Calculations on a neutral Ag vacancy in Rh2AgGa2 (P4/mbm) (30-atom cell, from the pure elements) with DFT-PBEsol (remark: doubtful: a reported test of magnetic order or of stability may not show what is said of it) yield an energy of formation of 0.31 eV.
With DFT (LDA), we obtain for the neutral Sb vacancy (V_Sb) in triclinic Ag2SbAlS4 (#1) (32-atom cell, from the pure elements) (remark: doubtful: it includes the strain energy of another functional's geometry) an energy of formation of 2.42 eV.
With r2SCAN+D3(BJ)-ATM, we obtain for a neutral Li interstitial (Li_i) in orthorhombic Cd2BiAsO6 (#36) (40-atom cell, from the pure elements) an energy of formation of -0.33 eV.
Calculations on the neutral Mo vacancy (V_Mo) in tetragonal Hf2MoGa5 (#139) (32-atom cell, from the pure elements) with SOGGA11 (remark: doubtful: it includes the strain energy of another functional's geometry) yield an energy of formation of -0.31 eV.
Calculations on neutral Sb on the P site (Sb_P) (site 3 of 3) in trigonal ordered GaP0.375As0.25Sb0.375 (#156) (48-atom cell, from the pure elements) with DFT-PBEsol yield an energy of formation of 0.45 eV.
Calculations on a neutral Ga-on-Zn antisite (site 2 of 2) in Zn3GaO4 (I-42m) (32-atom cell, from the pure elements) with SOGGA (remark: doubtful: it includes the strain energy of another functional's geometry) yield an energy of formation of 0.90 eV.
Calculations on a neutral Mo-on-Sn antisite (3-fold site) in MoSn3S4Te4 (Cm) (24-atom cell, from the pure elements) with DFT-HSE06 (remark: doubtful: it includes the strain energy of another functional's geometry) yield an energy of formation of -0.65 eV.
Calculations on a neutral As vacancy (site 3 of 5) in GaAl5PAs5 (Pmm2) (24-atom cell, from the pure elements) with TPSS (remark: doubtful: it includes the strain energy of another functional's geometry) yield an energy of formation of 3.73 eV.
With DFT-HSE06, we obtain for a neutral Si vacancy (site 2 of 2) in LuSi2NbO8 (I-4) (48-atom cell, from the pure elements) (remark: doubtful: it includes the strain energy of another functional's geometry) an energy of formation of 14.17 eV.
With r2SCAN+rVV10, we obtain for a neutral native Mn interstitial (Mn_i) in tetragonal MnPd5As (#123) (28-atom cell, from the pure elements) an energy of formation of -0.12 eV.
With rMS-RPBEl, we obtain for the neutral Zr vacancy (Vac_Zr) in rhombohedral Zr2VAl3 (#166) (24-atom cell, from the pure elements) (remark: doubtful: it includes the strain energy of another functional's geometry) an energy of formation of 2.91 eV.
Calculations on neutral Mg on the Co site (Mg_Co) in hexagonal Mg2CoAl3 (#194) (36-atom cell, from the pure elements) with DFT (LDA) (remark: doubtful: it includes the strain energy of another functional's geometry) yield an energy of formation of 1.23 eV.